{"formula": "L12 Pt3Ni", "case": "+6.75% [110]/[001] shear strain", "xc": "PBEsol", "lowest zone-center optical phonon frequency (negative if imaginary) [cm^-1]": 111.1}
{"formula": "BiGaF6", "sg": "R-3, #148", "xc": "PET-OMAD-S (machine-learned potential)", "lowest zone-center optical phonon frequency (negative if imaginary) [cm^-1]": 96.86}
{"formula": "CaZrSn2O7", "sg": "C2, #5", "xc": "PBEsol", "remark": "without LO-TO splitting", "ω_max(Γ) [cm^-1]": 810}
{"formula": "Zr2ZnAl", "sg": "I4/mmm, #139", "xc": "HSE12s", "DOS near E_F (about ±0.2 eV) [states/eV per atom]": 0.644, "average Fermi velocity [10⁵ m/s]": 4.140}
{"formula": "Pt4Cu3", "sg": "R3", "xc": "PBEsol", "DOS near E_F (about ±0.2 eV) [states/eV per atom]": 0.806, "Hill-averaged shear modulus G_H [GPa]": 68.41, "aggregate Young's modulus Y (VRH) [GPa]": 187.0, "single-crystal elastic constant C11 [GPa]": 344.5, "single-crystal elastic constant C12 [GPa]": 187.7, "single-crystal elastic constant C13 [GPa]": 173.1}
{"formula": "TiHf4AlC2", "sg": "P-6m2", "xc": "HSE06", "calculated band gap [eV]": 0.00}
{"formula": "MgRuPdIn", "sg": "F-43m, #216", "xc": "AM05", "DOS near E_F (about ±0.2 eV) [states/eV per atom]": 0.425, "average Fermi velocity [10⁵ m/s]": 5.462}
{"formula": "TaNbC", "sg": "P-1, #2", "xc": "vdW-DF2", "calculated band gap [eV]": 0.00}